Formula; Space group; Case; Method; Remark; Result
HfCo2Si (hafnium cobalt silicide); P4/mmm; (110) face, thickness t = 5.9 Å; DFT (PBEsol); -; electronic DOS in a window of about ±0.2 eV centered on the Fermi energy 0.763 states/eV per atom
Be2Co4GaGe (beryllium cobalt gallium germanide); R-3m; -; DFT (PBEsol); -; electronic DOS in a window of about ±0.2 eV centered on the Fermi energy 0.273 states/eV per atom
HfZrN2; P4/mmm; -; DFT-LDA; -; "electronic DOS in a window of about ±0.2 eV centered on the Fermi energy 0.299 states/eV per atom; Fermi-surface average of vF 10.42 10⁵ m/s"
TaPbSe2 (tantalum lead selenide); P-6m2; (11-20) face, thickness t = 5.1 Å; PW91; -; electronic DOS in a window of about ±0.2 eV centered on the Fermi energy 0.564 states/eV per atom
Ru2Si (ruthenium silicide); Pnma; (100) face, thickness t = 7.9 Å; r2SCAN meta-GGA; -; electronic DOS in a window of about ±0.2 eV centered on the Fermi energy 0.706 states/eV per atom
CuZnS2 (copper zinc sulfide); P3m1; (11-20) face, thickness t = 9.4 Å; r2SCAN meta-GGA; -; electronic DOS in a window of about ±0.2 eV centered on the Fermi energy 0.535 states/eV per atom
rock salt nickel oxide(001) slab; -; thickness t = 12.6 Å; DFT (PBE); "not the ground state; doubtful: the run may have ended in a false, metastable or unconverged electronic or spin state"; "electronic DOS in a window of about ±0.2 eV centered on the Fermi energy 0.737 states/eV per atom; spin polarization near the Fermi level -29.73 %; maximum spin magnetic moment on a single atom 1.421 μB"
MnNbC2; P63/mmc; (10-10) surface, 9.8 Å film; DFT (PBEsol); doubtful; electronic DOS in a window of about ±0.2 eV centered on the Fermi energy 0.623 states/eV per atom
L12 TiNi3(111) slab; -; thickness t = 6.2 Å; DFT-LDA; -; electronic DOS in a window of about ±0.2 eV centered on the Fermi energy 0.936 states/eV per atom
cobalt (Co); -; (111)-oriented film, approx. thickness 10 Å, Ru instead of the outermost Co; DFT (PBE); -; "electronic DOS in a window of about ±0.2 eV centered on the Fermi energy 1.411 states/eV per atom; spin polarization near the Fermi level -25.85 %; maximum spin magnetic moment on a single atom 1.559 μB"
NiCuAl; Cm; (010) surface, 4.1 Å film; r2SCAN meta-GGA; -; electronic DOS in a window of about ±0.2 eV centered on the Fermi energy 0.780 states/eV per atom
Fe-Ir compound FeIr3; Pm-3m; -; revPBE; doubtful; "electronic DOS in a window of about ±0.2 eV centered on the Fermi energy 1.105 states/eV per atom; Fermi-surface average of vF 5.188 10⁵ m/s"